Computed values

compound; symmetry; method; volume per atom [Å³ per atom]
LaTa2Ir2; I4/mmm; vdW-DF2; 22.8
Ca2AgCd; P4/mmm; r²SCAN+SOC; 26.4